When the band of the Si-Cl stretch of Cl bonded to Si (one mode per cell) at the reacting site before the step HfCl3* → HfCl2* + Cl* (earlier: HfCl4 dissociates at its bond to Cl) on clean (100) face of silicon with p(2×2)-ordered buckled dimers (1.2 nm² cell) is calculated with PBEsol, the harmonic wavenumber is 520 cm^-1.

We ran PW6B95-D3(BJ)//ωB97X-D3(BJ) on the gas-phase reaction of Cp2WH2 with BCl3 to give Cp2W(H)Cl and BHCl2 (remark: not checked against measurements) and found that its 298 K reaction enthalpy is 3.6 kJ mol⁻¹.